Calculated properties

compound & symmetry & system & theory & remark & magnetic moment [μB/atom] \\
\hline
CaO$_{6}$RuSr$_{2}$ & I4/m & -0.8% (001) biaxial strain & HSE12s & - & 0.2 \\
tetragonal F$_{3}$KMn & I4/mcm & [001] axis strained uniaxially by +3% & HSE12 & not the ground state & 1.0 \\
Ni$_{8}$Zn & I4/mmm & [110] axis strained uniaxially by -1% & SOGGA & - & 0.4 \\
H$_{4}$MnRb$_{2}$ & I4/mmm & with the lattice vectors of Rb$_{2}$MgH$_{4}$ & HSE06 & - & 0.7 \\
Co$_{2}$NiPt & Amm2 & - & PBEsol & - & 1.2 \\
FeLa$_{2}$LiO$_{6}$ & R-3 & under uniaxial strain of +1.5% in the [0001] direction, other dimensions fixed & HSE06 & not the ground state & 0.3 \\
MnAl & Imma & spins ferromagnetic & AM05 & - & 0.6 \\
CoGdPb$_{5}$ & P4/mmm & +2% (001) biaxial strain & HISS & - & 1.3 \\
BaMnP$_{2}$V & C2 & - & r2SCAN & doubtful & 0.7 \\
Co$_{3}$Fe$_{2}$Mn$_{5}$ & P4/mmm & +2% (100) biaxial strain & SOGGA & - & 1.8 \\
Mn$_{2}$S$_{4}$Ti & Cm & - & PBEsol & - & 0.4 \\
CeCuHf$_{2}$N$_{4}$ & Cmcm & +2.4% biaxial strain in (001), no Poisson relaxation & HSE06 & - & 0.1 \\
GdGePt$_{3}$ & P4mm & with the lattice vectors of ScPt$_{3}$Ge & PBEsol & - & 1.4 \\
Ag$_{2}$F$_{8}$IrPb & P2/m & - & HSE06 & - & 0.1 \\
Ba$_{3}$O$_{3}$S$_{4}$V$_{2}$ & P6$_{3}$ & - & r2SCAN+rVV10 & - & 0.2 \\
Cs$_{4}$F$_{10}$TiV & C2/m & with the lattice vectors of Rb$_{4}$TiVF$_{10}$ & PBEsol & - & 0.2 \\